Crystal	Case	Functional	Result
AlN with dual cation substitution by Be (25%) and Ge (25%) in the layered-hexagonal (h-BN-type) phase, layers held planar	fully relaxed, single Al24Be12Ge12N48 SQS	r²SCAN+rVV10	ECN(Al) 4.1; average first-shell bond length of Al 1.904 angstrom; ECN(Be) 3.1; average first-shell bond length of Be 1.743 angstrom; ECN(Ge) 3.9; average first-shell bond length of Ge 1.878 angstrom
AlN in the NaCl (B1) structure containing 8.33% boron and 8.33% gadolinium on the metal sites	fully relaxed, single Al40B4Gd4N48 SQS	r²SCAN+rVV10	ECN(Al) 5.4; average first-shell bond length of Al 2.023 angstrom; ECN(Gd) 5.7; average first-shell bond length of Gd 2.285 angstrom; ECN(B) 3.0; average first-shell bond length of B 1.487 angstrom
sphalerite-type AlN with In and Y occupying 16.7% and 16.7% of the cation sublattice, respectively	fully relaxed, single Al32In8Y8N48 SQS	r²SCAN+rVV10	ECN(Al) 4.0; average first-shell bond length of Al 1.914 angstrom; ECN(Y) 4.0; average first-shell bond length of Y 2.214 angstrom; ECN(In) 4.0; average first-shell bond length of In 2.147 angstrom
AlN with dual cation substitution by Be (12.5%) and Zr (12.5%) in the layered-hexagonal (h-BN-type) phase, layers held planar	fully relaxed, single Al36Be6Zr6N48 SQS	r²SCAN+rVV10	ECN(Al) 4.3; average first-shell bond length of Al 1.936 angstrom; ECN(Zr) 4.6; average first-shell bond length of Zr 2.078 angstrom; ECN(Be) 3.5; average first-shell bond length of Be 1.846 angstrom
Al0.75Sc0.25N in the sodium chloride structure with Si occupying 4.17% of the cation positions and C occupying 4.17% of the anion positions	fully relaxed, single Al34Sc12Si2C2N46 SQS	r²SCAN+rVV10	ECN(Al) 5.8; average first-shell bond length of Al 2.054 angstrom; ECN(Sc) 5.9; average first-shell bond length of Sc 2.161 angstrom; ECN(Si) 5.0; average first-shell bond length of Si 1.925 angstrom